Relaxed structures from a DFT study of a Ga vacancy near the interface of SiO2 on the polar faces of Al0.25Ga0.75N

They can include metastable forms and reference structures, such as a clean host or a free molecule. Learned potentials proposed many of the starting structures, and made any amorphous part.

A periodic cell (Al20Ga58H6N75O73Si33, charge +3), relaxed in r2SCAN:
265
Lattice="11.4786 0 0 -0.4415 11.4701 0 0.8757 -0.6175 24.9292" pbc="T T T"
N 2.283 8.812 0.447
N 8.474 7.151 0.477
N 4.604 11.037 0.597
N 9.383 4.127 0.698
N 3.275 5.689 0.719
N 0.144 6.421 0.705
N 5.399 7.899 0.684
N 6.221 4.86 0.766
N 10.733 9.529 0.849
N 1.856 0.386 0.871
N 7.203 1.873 0.902
N 1.013 3.364 0.854
N 7.753 10.295 0.859
N 10.348 1.112 0.956
N 4.115 2.666 0.972
Ga 8.011 5.382 1.241
Ga 10.27 7.679 1.224
Ga 4.073 9.267 1.203
Ga 3.719 0.816 1.299
Ga 11.137 4.672 1.33
Ga 1.903 7.003 1.258
Ga 7.194 8.479 1.294
Al 1.031 10.033 1.27
Ga 6.767 0.052 1.363
Ga 8.99 2.367 1.423
Ga 2.763 3.948 1.417
Al 4.996 6.144 1.373
Al 9.465 10.822 1.426
Al 0.575 1.626 1.462
Ga 5.89 3.139 1.519
N 8.012 5.409 3.248
N 10.251 7.676 3.22
N 4.085 9.181 3.222
N 1.079 9.94 3.204
N 6.754 0.047 3.341
N 3.7 0.811 3.287
N 0.606 1.604 3.335
N 11.147 4.648 3.289
N 4.982 6.178 3.285
N 1.949 6.966 3.262
N 7.138 8.437 3.257
N 9.427 10.75 3.312
N 8.946 2.362 3.394
N 2.78 3.957 3.364
N 5.886 3.161 3.455
Ga 1.927 0.281 3.866
Ga 10.309 1.07 3.915
Ga 4.078 2.607 3.926
Ga 1.006 3.398 3.94
Ga 9.371 4.181 3.912
Al 6.298 4.946 3.911
Al 3.239 5.704 3.902
Ga 0.144 6.437 3.864
Ga 8.492 7.178 3.884
Al 5.402 7.945 3.856
Al 2.36 8.712 3.867
Ga 10.762 9.455 3.851
Ga 7.651 10.216 3.894
Ga 4.535 10.969 3.897
Ga 7.183 1.827 3.983
N 1.918 0.282 5.83
N 6.303 4.942 5.828
N 3.211 5.697 5.824
N 5.397 7.974 5.787
N 2.381 8.674 5.806
N 10.747 9.455 5.822
N 10.303 1.044 5.874
N 4.061 2.594 5.887
N 0.963 3.392 5.889
N 9.419 4.174 5.882
N 0.16 6.39 5.863
N 8.496 7.18 5.86
N 7.616 10.231 5.874
N 4.555 10.942 5.879
N 7.157 1.782 6.013
Al 6.723 -0.045 6.416
Ga 9.016 2.364 6.401
Ga 5.807 3.184 6.414
Al 1.902 6.925 6.41
Ga 10.277 7.678 6.438
Al 4.108 9.188 6.442
Ga 1.041 9.964 6.424
Ga 9.411 10.716 6.447
Ga 3.674 0.78 6.479
Ga 0.605 1.567 6.451
Ga 2.74 3.908 6.459
Al 11.159 4.642 6.46
Ga 8.058 5.409 6.527
Ga 4.977 6.206 6.5
Ga 7.156 8.435 6.489
N 6.736 -0.029 8.35
N 1.903 6.884 8.324
N 0.618 1.513 8.412
Ga 7.142 1.818 8.435
N 8.956 2.321 8.382
N 5.812 3.169 8.447
N 2.774 3.85 8.42
N 11.139 4.577 8.37
N 10.24 7.687 8.402
N 4.161 9.146 8.36
N 1.055 10.009 8.397
N 9.413 10.705 8.437
N 3.651 0.822 8.456
N 8.01 5.363 8.514
N 5.038 6.176 8.528
N 7.12 8.41 8.495
Ga 10.297 1.054 8.949
Ga 0.095 6.389 8.908
Ga 2.368 8.681 8.914
Al 1.914 0.28 9.006
Al 4.07 2.606 8.96
Ga 1 3.309 9.048
Ga 3.243 5.621 9.029
Ga 10.789 9.435 9.016
Ga 7.631 10.194 8.991
Ga 9.377 4.088 9.055
Al 6.291 4.883 9.143
Ga 8.494 7.165 9.124
Al 5.403 7.946 9.148
Ga 4.534 10.941 9.067
N 6.646 1.255 10.836
N 3.985 2.642 10.833
N 11.596 6.405 10.835
N 1.907 0.282 10.946
N 10.304 1.051 10.891
N 2.345 8.574 10.854
O 7.839 10.096 10.928
N 0.92 3.201 11.041
N 9.385 3.988 11.008
N 3.175 5.64 11.045
N 10.858 9.456 11.03
N 4.412 10.89 10.98
N 6.282 4.881 11.137
N 8.511 7.156 11.088
Al 1.836 6.868 11.183
N 5.366 8.051 11.175
Ga 3.728 0.824 11.314
Ga 9.532 10.727 11.336
N 7.546 1.492 11.428
Ga 11.186 4.64 11.519
Al 0.571 1.391 11.621
Al 3.91 9.278 11.643
Ga 1.19 9.948 11.588
Ga 2.625 3.837 11.699
Ga 8.139 5.341 11.736
Ga 10.328 7.656 11.724
Al 9.338 2.33 11.814
Ga 5.39 3.382 11.848
Ga 4.921 6.25 11.812
Ga 7.218 8.46 11.761
O 5.354 2.136 13.139
O 2.564 9.739 13.072
O 11.668 0.656 13.193
H 2.864 3.733 13.207
O 11.45 5.168 13.236
H 10.569 7.836 13.225
O 9.363 1.86 13.45
O 8.76 5.174 13.426
O 7.666 8.799 13.527
O 5.04 6.025 13.627
Si 10.392 0.851 14.197
Si 10.173 5.252 14.201
O 9.183 10.84 14.37
O 3.452 7.831 14.546
Si 3 9.376 14.637
Si 5.37 2.438 14.742
O 6.458 3.646 14.838
Si 8.03 9.741 14.751
O 4.283 10.342 14.78
Si 4.196 6.44 14.955
O 10.152 6.64 15.109
O 3.88 2.829 15.22
O 10.312 4.038 15.235
O 3.032 5.333 15.216
O 5.861 1.132 15.544
O 6.776 10.383 15.493
O 10.866 1.472 15.602
O 1.294 3.294 15.707
O 7.765 5.844 15.843
O 1.937 9.555 15.825
Si 5.316 11.018 15.824
Si 2.802 3.859 15.864
Si 11.221 3.004 16.058
Si 7.195 4.302 16.113
Si 8.964 6.901 16.136
O 8.722 8.714 16.073
O 5.065 6.69 16.333
O 8.265 3.25 16.685
O 11.034 9.851 16.661
O 6.043 4.459 17.236
Si 1.07 9.485 17.202
Si 9.575 9.725 17.309
O 4.784 10.676 17.295
O 3.079 3.954 17.422
O 9.115 -0.422 17.51
O 10.73 3.171 17.603
Si 5.59 5.941 17.714
O 9.378 6.742 17.665
O 1.061 8.022 17.92
Si 9.156 3.199 18.049
O 1.576 10.617 18.251
O 6.906 6.559 18.471
Si 3.164 4.742 18.813
O 4.404 5.798 18.78
O 9.754 9.105 18.77
Si 5.358 -0.344 18.863
Si 8.477 0.281 18.898
O 8.816 1.852 18.862
O 8.726 4.516 18.898
Si 8.435 6.112 18.862
O 6.916 0.024 19.003
O 1.838 5.647 19.018
O 4.52 1.026 19.096
Si 1.392 7.178 19.304
Si 1.745 -0.269 19.766
O 4.464 9.85 19.77
O 2.127 1.289 19.946
O 3.437 3.549 19.85
O 2.618 7.951 19.998
Si 3.612 1.96 20.094
Si 9.932 10.005 20.147
O 11.226 10.949 20.077
O 9.128 -0.45 20.188
O 8.894 6.738 20.254
O 11.564 7.043 20.266
Si 3.3 9.222 20.733
O 2.181 10.392 20.853
Si 10.185 7.281 21.071
O 10.017 8.885 21.283
O 4.349 1.931 21.522
O 5.791 -0.244 22.075
O 3.657 8.716 22.24
O 10.094 6.528 22.527
Si 5.236 1.16 22.609
O 5.353 4.187 23.227
O 1.582 7.284 23.207
O 6.133 8.629 23.169
O 11.446 4.292 23.29
O 2.742 4.661 23.343
O 6.427 1.922 23.413
O 10.179 1.906 23.386
O 8.769 4.116 23.398
O 7.381 6.245 23.381
O 1.526 0.86 23.507
O 4.647 6.601 23.533
Si 2.707 8.366 23.537
Ga 6.004 10.369 23.52
O 8.19 -0.565 23.58
O 8.713 8.324 23.565
O 4.112 0.625 23.733
Ga 7.009 3.703 23.736
Ga 1.191 5.556 23.671
Si 8.938 6.734 23.66
O 1.976 9.833 23.685
O 10.324 10.336 23.664
Si 10.193 3.451 23.802
Si 4.19 5.056 23.838
Si 6.126 7.218 23.829
Ga 11.26 0.586 23.897
Si 2.695 -0.081 24.033
Si 8.842 9.845 24.014
H 8.039 1.231 24.804
H 1.919 2.727 24.757
H 11.556 9.006 24.756
H 5.107 2.096 24.888

A periodic cell (Al20Ga58H6N75O73Si33, charge +1, net moment 2 μB), relaxed in r2SCAN:
265
Lattice="11.4786 0 0 -0.4415 11.4701 0 0.8757 -0.6175 24.9292" pbc="T T T"
N 2.284 8.812 0.441
N 8.478 7.15 0.47
N 4.605 11.034 0.586
N 9.386 4.127 0.679
N 6.225 4.86 0.748
N 3.279 5.686 0.713
N 0.146 6.418 0.701
N 5.403 7.898 0.679
N 1.013 3.36 0.849
N 10.735 9.531 0.844
N 7.762 10.296 0.843
N 1.86 0.385 0.861
N 10.352 1.106 0.937
N 7.207 1.871 0.876
N 4.115 2.662 0.954
Ga 8.015 5.378 1.248
Ga 10.274 7.679 1.233
Ga 4.077 9.266 1.214
Ga 3.723 0.813 1.311
Ga 11.137 4.669 1.338
Ga 1.906 7 1.267
Ga 7.2 8.482 1.301
Al 1.033 10.032 1.278
Ga 6.771 0.052 1.361
Ga 8.993 2.364 1.416
Ga 2.767 3.941 1.421
Al 5.002 6.14 1.375
Al 9.466 10.822 1.438
Al 0.575 1.622 1.465
Ga 5.891 3.136 1.504
N 8.016 5.402 3.242
N 10.254 7.674 3.217
N 4.088 9.178 3.216
N 1.081 9.936 3.199
N 6.756 0.04 3.312
N 3.705 0.807 3.282
N 0.604 1.598 3.329
N 11.146 4.644 3.286
N 4.987 6.172 3.277
N 1.952 6.964 3.256
N 7.143 8.436 3.253
N 9.427 10.75 3.312
N 8.952 2.359 3.363
N 5.888 3.16 3.42
N 2.784 3.952 3.357
Ga 1.93 0.28 3.877
Ga 10.302 1.075 3.938
Ga 4.093 2.606 3.94
Ga 1.009 3.391 3.947
Ga 9.371 4.164 3.932
Al 6.3 4.932 3.922
Al 3.243 5.699 3.908
Ga 0.144 6.431 3.877
Ga 8.494 7.171 3.895
Al 5.406 7.94 3.864
Al 2.364 8.71 3.877
Ga 10.762 9.454 3.866
Ga 7.647 10.221 3.915
Ga 4.548 10.97 3.914
Ga 7.186 1.826 3.977
N 1.917 0.278 5.824
N 6.307 4.92 5.823
N 3.214 5.692 5.815
N 5.4 7.965 5.781
N 2.386 8.67 5.803
N 10.749 9.45 5.824
N 10.293 1.049 5.881
N 7.16 1.776 5.924
N 4.077 2.589 5.879
N 0.967 3.385 5.881
N 9.416 4.148 5.887
N 0.162 6.38 5.861
N 8.499 7.174 5.856
N 7.611 10.238 5.879
N 4.572 10.941 5.877
Al 1.907 6.916 6.421
Ga 1.046 9.962 6.44
Al 6.737 0.002 6.465
Ga 3.682 0.775 6.484
Ga 0.599 1.562 6.467
Ga 8.957 2.335 6.465
Ga 5.849 3.138 6.469
Ga 2.75 3.898 6.461
Al 11.155 4.623 6.472
Ga 8.059 5.393 6.537
Ga 4.987 6.188 6.507
Ga 10.279 7.67 6.453
Ga 7.158 8.436 6.499
Al 4.121 9.188 6.454
Ga 9.41 10.718 6.466
N 1.907 6.876 8.324
N 6.744 -0.01 8.361
N 3.655 0.811 8.435
N 0.627 1.503 8.411
N 8.933 2.296 8.407
N 5.802 3.169 8.427
N 2.768 3.849 8.405
N 11.142 4.564 8.37
N 10.249 7.675 8.406
N 4.167 9.139 8.359
N 1.061 10.003 8.401
N 9.417 10.697 8.438
N 8.017 5.353 8.507
N 5.039 6.172 8.514
N 7.125 8.399 8.486
Ga 7.12 1.809 8.888
Al 4.064 2.599 8.948
Ga 0.1 6.37 8.925
Ga 2.376 8.673 8.925
Al 1.932 0.278 9.027
Ga 10.303 1.053 8.976
Ga 3.251 5.607 9.041
Ga 10.791 9.43 9.028
Ga 7.617 10.2 8.993
Ga 1.006 3.298 9.07
Ga 9.378 4.061 9.076
Al 6.29 4.872 9.143
Ga 8.497 7.151 9.132
Ga 4.557 10.947 9.091
Al 5.408 7.935 9.15
N 6.83 1.868 10.792
N 3.954 2.635 10.801
N 0.129 6.38 10.847
N 10.374 1.027 10.908
N 2.341 8.554 10.861
O 7.865 10.025 10.893
N 1.938 0.279 10.951
N 0.944 3.193 11.043
N 9.411 3.966 11.014
N 3.188 5.627 11.049
N 10.86 9.445 11.031
N 4.404 10.866 10.976
N 6.279 4.878 11.121
N 8.523 7.127 11.092
Al 1.846 6.845 11.193
N 5.371 8.019 11.165
Ga 3.781 0.83 11.349
Ga 9.518 10.725 11.312
Ga 11.189 4.597 11.53
Al 0.602 1.384 11.644
N 7.651 1.378 11.619
Ga 5.608 3.123 11.619
Al 3.923 9.261 11.61
Ga 1.195 9.956 11.583
Ga 2.68 3.804 11.705
Ga 8.137 5.29 11.713
Ga 10.337 7.641 11.716
Ga 7.22 8.433 11.745
Al 9.271 2.259 11.805
Ga 4.952 6.18 11.809
O 5.196 2.117 13.113
O 2.542 9.734 13.078
O 11.783 0.609 13.232
H 2.764 3.732 13.229
H 10.588 7.829 13.216
O 11.425 5.147 13.252
O 8.725 5.161 13.435
O 9.599 1.986 13.467
O 7.692 8.83 13.508
O 5.049 6.129 13.649
Si 10.496 0.875 14.198
Si 10.14 5.237 14.196
O 9.202 10.893 14.375
O 3.369 7.836 14.616
Si 2.972 9.392 14.632
Si 5.31 2.43 14.683
Si 8.041 9.793 14.712
O 6.41 3.637 14.804
O 4.281 10.323 14.777
Si 4.184 6.476 14.964
O 10.114 6.648 15.089
O 3.054 5.339 15.239
O 3.851 2.811 15.265
O 10.287 4.077 15.295
O 5.833 1.144 15.52
O 6.782 10.412 15.472
O 10.924 1.469 15.64
O 1.274 3.346 15.734
O 7.723 5.854 15.837
O 1.919 9.62 15.831
Si 5.313 11.033 15.79
Si 2.795 3.869 15.871
Si 11.208 3.02 16.072
Si 7.147 4.303 16.07
Si 8.929 6.911 16.109
O 8.711 8.738 16.063
O 5.044 6.738 16.355
O 8.217 3.259 16.672
O 11.015 9.879 16.675
O 6.004 4.476 17.207
Si 1.054 9.515 17.196
Si 9.545 9.735 17.293
O 4.794 10.69 17.275
O 3.057 3.956 17.439
O 9.089 -0.41 17.512
O 10.694 3.165 17.619
O 9.342 6.756 17.645
Si 5.568 5.954 17.705
O 1.051 8.046 17.914
Si 9.114 3.207 18.028
O 1.563 10.633 18.264
O 6.879 6.564 18.478
Si 5.339 -0.333 18.839
Si 3.15 4.751 18.817
O 4.394 5.8 18.789
Si 8.411 6.12 18.842
O 9.724 9.119 18.762
Si 8.451 0.293 18.893
O 8.765 1.868 18.855
O 8.694 4.524 18.886
O 6.893 0.027 19.024
O 1.826 5.663 19.023
O 4.494 1.036 19.071
Si 1.378 7.196 19.293
Si 1.73 -0.261 19.776
O 4.436 9.866 19.754
O 3.416 3.56 19.865
O 2.114 1.297 19.961
O 2.602 7.966 19.995
Si 3.602 1.968 20.086
Si 9.91 10.016 20.136
O 11.211 10.953 20.084
O 9.116 -0.428 20.183
O 8.881 6.74 20.236
O 11.547 7.063 20.253
Si 3.288 9.233 20.731
O 2.166 10.4 20.863
Si 10.165 7.288 21.057
O 9.989 8.891 21.269
O 4.365 1.925 21.5
O 5.79 -0.258 22.073
O 3.655 8.715 22.231
O 10.083 6.532 22.51
Si 5.242 1.152 22.595
O 5.352 4.183 23.22
O 1.588 7.283 23.199
O 6.133 8.624 23.159
O 11.442 4.306 23.27
O 2.745 4.663 23.335
O 6.436 1.92 23.385
O 10.202 1.911 23.361
O 8.77 4.104 23.371
O 7.384 6.245 23.375
O 1.531 0.855 23.49
O 4.652 6.597 23.526
Si 2.71 8.367 23.537
Ga 6.003 10.363 23.525
O 8.191 -0.573 23.558
O 8.715 8.325 23.555
O 10.325 10.337 23.629
O 4.11 0.63 23.713
Ga 7.011 3.701 23.732
Ga 1.195 5.556 23.677
Si 8.939 6.737 23.659
O 1.981 9.835 23.673
Si 10.197 3.453 23.789
Si 4.193 5.053 23.839
Si 6.13 7.217 23.83
Ga 11.266 0.582 23.892
Si 2.699 -0.08 24.028
Si 8.849 9.847 24.003
H 8.044 1.224 24.779
H 1.918 2.724 24.753
H 11.556 9.009 24.752
H 5.09 2.086 24.87

A periodic cell (Al20Ga58H6N75O73Si33, charge +2, net moment 1 μB), relaxed in r2SCAN:
265
Lattice="11.4786 0 0 -0.4415 11.4701 0 0.8757 -0.6175 24.9292" pbc="T T T"
N 2.284 8.809 0.445
N 8.477 7.147 0.474
N 4.605 11.032 0.59
N 9.385 4.125 0.688
N 3.278 5.685 0.718
N 0.145 6.417 0.704
N 5.402 7.896 0.682
N 6.224 4.858 0.756
N 10.734 9.528 0.848
N 1.858 0.384 0.866
N 10.351 1.106 0.945
N 7.206 1.87 0.886
N 1.013 3.36 0.854
N 7.76 10.293 0.85
N 4.114 2.662 0.961
Ga 8.014 5.376 1.246
Ga 10.273 7.677 1.229
Ga 4.076 9.264 1.209
Ga 3.722 0.813 1.304
Ga 11.136 4.668 1.336
Ga 1.905 6.999 1.263
Ga 7.199 8.478 1.297
Al 1.033 10.031 1.274
Ga 6.77 0.05 1.359
Ga 8.993 2.363 1.418
Ga 2.765 3.942 1.42
Al 5 6.139 1.374
Al 9.466 10.821 1.434
Al 0.574 1.622 1.465
Ga 5.891 3.135 1.508
N 8.015 5.403 3.248
N 10.253 7.674 3.22
N 4.087 9.177 3.219
N 1.08 9.937 3.202
N 6.756 0.04 3.321
N 3.703 0.808 3.284
N 0.604 1.599 3.334
N 11.146 4.644 3.29
N 4.986 6.173 3.282
N 1.951 6.964 3.26
N 7.142 8.435 3.255
N 9.427 10.75 3.314
N 8.95 2.359 3.374
N 5.887 3.159 3.432
N 2.783 3.953 3.362
Ga 1.929 0.279 3.871
Ga 10.303 1.073 3.931
Ga 4.089 2.605 3.934
Ga 1.008 3.393 3.943
Ga 9.371 4.168 3.926
Al 6.3 4.934 3.918
Al 3.242 5.7 3.904
Ga 0.144 6.433 3.871
Ga 8.493 7.172 3.89
Al 5.405 7.941 3.86
Al 2.363 8.709 3.872
Ga 10.761 9.454 3.859
Ga 7.649 10.218 3.904
Ga 4.544 10.968 3.903
Ga 7.185 1.825 3.975
N 1.917 0.28 5.826
N 6.305 4.924 5.829
N 3.213 5.695 5.819
N 5.4 7.967 5.785
N 2.385 8.672 5.804
N 10.748 9.452 5.825
N 10.293 1.049 5.885
N 7.16 1.776 5.945
N 4.074 2.591 5.885
N 0.966 3.388 5.884
N 9.416 4.155 5.891
N 0.162 6.384 5.863
N 8.497 7.176 5.86
N 7.614 10.234 5.876
N 4.565 10.941 5.876
Al 6.733 -0.015 6.438
Ga 8.969 2.343 6.444
Ga 5.841 3.147 6.449
Al 1.906 6.921 6.414
Ga 10.278 7.673 6.446
Al 4.117 9.189 6.445
Ga 1.044 9.963 6.43
Ga 3.679 0.777 6.477
Ga 0.6 1.565 6.458
Ga 2.747 3.903 6.455
Al 11.158 4.631 6.465
Ga 8.058 5.398 6.531
Ga 4.984 6.194 6.501
Ga 7.158 8.436 6.494
Ga 9.409 10.717 6.458
N 6.737 -0.029 8.348
N 1.908 6.883 8.324
N 3.653 0.816 8.44
N 0.623 1.509 8.412
N 8.935 2.306 8.41
N 5.808 3.162 8.441
N 2.768 3.854 8.407
N 11.145 4.574 8.369
N 10.246 7.681 8.405
N 4.166 9.142 8.358
N 1.058 10.007 8.398
N 9.415 10.701 8.443
N 8.013 5.357 8.513
N 5.04 6.173 8.521
N 7.126 8.406 8.493
Ga 7.126 1.789 8.739
Al 4.057 2.603 8.947
Ga 0.102 6.384 8.916
Ga 2.374 8.681 8.916
Al 1.925 0.279 9.014
Ga 10.303 1.054 8.965
Ga 3.248 5.615 9.034
Ga 10.792 9.432 9.021
Ga 7.623 10.198 8.997
Ga 1.003 3.305 9.059
Ga 9.384 4.08 9.063
Al 6.289 4.876 9.139
Ga 8.497 7.157 9.128
Al 5.408 7.941 9.148
Ga 4.543 10.944 9.075
N 6.745 1.764 10.769
N 3.929 2.643 10.808
N 0.138 6.412 10.842
N 1.932 0.277 10.944
N 10.351 1.038 10.904
N 2.358 8.578 10.856
O 7.843 10.091 10.925
N 0.925 3.198 11.044
N 9.429 4.007 11.006
N 3.185 5.637 11.047
N 10.863 9.45 11.032
N 4.439 10.901 10.976
N 6.278 4.857 11.13
N 8.516 7.146 11.091
Al 1.857 6.872 11.187
N 5.374 8.036 11.169
Ga 3.76 0.829 11.339
Ga 9.533 10.727 11.325
Ga 11.208 4.644 11.522
Al 0.602 1.38 11.634
N 7.581 1.865 11.578
Al 3.933 9.289 11.619
Ga 1.198 9.955 11.589
Ga 5.47 3.228 11.725
Ga 2.641 3.828 11.707
Ga 8.139 5.315 11.723
Ga 10.335 7.652 11.723
Al 9.38 2.332 11.817
Ga 4.942 6.21 11.811
Ga 7.221 8.456 11.753
O 5.206 2.104 13.127
O 2.56 9.754 13.073
O 11.754 0.611 13.213
H 2.793 3.74 13.225
O 11.438 5.163 13.248
H 10.57 7.832 13.226
O 8.739 5.152 13.429
O 9.511 1.897 13.462
O 7.679 8.815 13.52
O 5.05 6.088 13.641
Si 10.474 0.84 14.203
Si 10.152 5.234 14.198
O 9.213 10.849 14.376
O 3.379 7.819 14.566
Si 2.986 9.377 14.63
Si 5.315 2.419 14.711
Si 8.044 9.76 14.736
O 6.417 3.622 14.806
O 4.304 10.296 14.775
Si 4.184 6.46 14.956
O 10.126 6.629 15.102
O 3.049 5.327 15.229
O 3.85 2.805 15.264
O 10.29 4.034 15.251
O 5.836 1.123 15.521
O 6.794 10.401 15.488
O 10.917 1.453 15.626
O 1.275 3.328 15.723
O 7.731 5.844 15.828
O 1.935 9.592 15.829
Si 5.32 11.011 15.806
Si 2.791 3.862 15.876
Si 11.21 3.003 16.064
Si 7.152 4.297 16.074
Si 8.937 6.895 16.12
O 8.718 8.716 16.068
O 5.043 6.73 16.342
O 8.223 3.255 16.671
O 11.029 9.854 16.666
O 6 4.471 17.198
Si 1.068 9.495 17.199
Si 9.566 9.721 17.301
O 4.786 10.675 17.282
O 3.05 3.954 17.44
O 9.11 -0.424 17.509
O 10.695 3.165 17.605
Si 5.567 5.95 17.7
O 9.349 6.737 17.652
O 1.063 8.027 17.915
Si 9.118 3.199 18.031
O 1.571 10.619 18.26
O 6.884 6.555 18.468
Si 5.348 -0.347 18.849
O 8.776 1.854 18.847
Si 3.153 4.745 18.822
O 4.392 5.799 18.78
O 9.743 9.105 18.767
Si 8.464 0.278 18.89
O 8.694 4.511 18.89
Si 8.412 6.108 18.85
O 6.906 0.007 19.007
O 1.828 5.651 19.037
O 4.511 1.026 19.084
Si 1.382 7.185 19.302
Si 1.74 -0.268 19.773
O 4.448 9.851 19.761
O 2.123 1.291 19.949
O 3.433 3.551 19.861
O 2.603 7.958 20.004
Si 3.611 1.96 20.089
Si 9.921 10.006 20.142
O 11.222 10.944 20.084
O 9.126 -0.439 20.181
O 8.879 6.733 20.242
O 11.547 7.054 20.255
Si 3.294 9.226 20.736
O 2.178 10.398 20.862
Si 10.167 7.28 21.061
O 9.993 8.883 21.276
O 4.358 1.921 21.511
O 5.793 -0.256 22.073
O 3.657 8.715 22.239
O 10.084 6.524 22.515
Si 5.241 1.151 22.602
O 5.352 4.181 23.224
O 1.586 7.28 23.204
O 6.135 8.621 23.162
O 11.444 4.298 23.279
O 2.743 4.659 23.341
O 6.433 1.918 23.397
O 10.193 1.906 23.372
O 8.77 4.106 23.383
O 7.382 6.241 23.379
O 1.53 0.855 23.498
O 4.65 6.596 23.53
Si 2.708 8.364 23.54
Ga 6.005 10.361 23.522
O 8.192 -0.574 23.568
O 8.716 8.319 23.562
O 10.326 10.333 23.642
O 4.113 0.621 23.723
Ga 7.011 3.699 23.734
Ga 1.194 5.553 23.676
Si 8.938 6.731 23.66
O 1.977 9.831 23.681
Si 10.196 3.45 23.795
Si 4.192 5.051 23.84
Si 6.128 7.214 23.83
Ga 11.264 0.581 23.894
Si 2.698 -0.083 24.031
Si 8.848 9.842 24.008
H 8.043 1.225 24.789
H 1.918 2.724 24.757
H 11.555 9.006 24.756
H 5.095 2.089 24.877
